DFT results

Calculations on NiLu2Sb2 (R3m, rhombohedral) with r²SCAN yield a volume of 23.5 A^3/atom.
With r²SCAN, we obtain for Ti3H5O (P-3m1, trigonal) a volume of 7.8 A^3/atom.
Calculations on LiAgZn2Si2O8H2 (P1, triclinic) with r²SCAN+D4 yield a volume of 10.8 A^3/atom.
With r²SCAN+rVV10, we obtain for PtCs2Te2S (P1, triclinic) a volume of 35.5 A^3/atom.
With r²SCAN+rVV10, we obtain for Ag2Na4Se (I-42d, tetragonal) a volume of 24.5 A^3/atom.
Calculations on Hf7N8 (Fm-3m, cubic) with r²SCAN yield a volume of 12.2 A^3/atom.
With r²SCAN, we obtain for Na2Cs (Fd-3m, cubic) a volume of 59.2 A^3/atom.
Calculations on Sn3Cu2Ni (P63/mmc, hexagonal) with r²SCAN yield a volume of 18.0 A^3/atom.
Calculations on NbAcO4 (Cc, monoclinic) with HSE yield a volume of 14.2 A^3/atom.
Calculations on Hf2Al2ZnY2CaO12 (I-42d, tetragonal) with HSEsol yield a volume of 11.9 A^3/atom.
With optB86b-vdW, we obtain for ordered SnSe0.5S0.5 (Cm, monoclinic) a volume of 25.8 A^3/atom.
With r²SCAN, we obtain for ScHfO3(OH) (P21/c) a volume of 10.0 A^3/atom.